{"compound": "isolated In adatom on Pt(111) at an A step (square microfacet)", "method": "transition-state theory on PBEsol", "remark": "the same calculation in r2SCAN+rVV10 missed its lab check on barriers", "hopping rate per path along the step edge, at its foot, at 25 °C [s⁻¹]": 150000, "hopping rate per path along the step edge, at its foot, at 100 °C [s⁻¹]": 4.6e+06, "hopping rate per path along the step edge, at its foot, at 250 °C [s⁻¹]": 2.2e+08, "hopping rate per path along the step edge, at its foot, at 400 °C [s⁻¹]": 1.9e+09}
{"compound": "a-InGaZnO₄ (low density, 5.53 g/cc)", "system": "O atom (of a hydroxyl; neighbours In at 2.18 Å (which has 6 O), In at 2.25 Å (6 O); H at 0.967 Å; 0.97 Å from the defect) at interstitial H (charge +1; as a hydroxyl; nearest metals In at 2.7 Å, In at 2.8 Å, In at 3.0 Å, Ga at 3.2 Å and Ga at 3.3 Å)", "method": "r2SCAN", "remark": "not checked against measurements; a learned potential made the glass; includes a lasting rearrangement of the glass; without the cell's charged background, about 0.2 eV higher per unit of positive charge; with the core hole its sign may differ", "initial-state O 1s core-level binding energy shift relative to the O average in the defect-free film [eV]": 0.31, "initial-state O 1s core-level shift (CLS) from the same atom's binding energy in the pristine structure [eV]": 0.59}